When ZrCo3B2 (space group P6/mmm) (-1% uniaxial strain along [11-20]) is calculated with PET-OMAD-S (machine-learned potential) (remark: without LO-TO splitting), the highest zone-center phonon is 651 cm-1.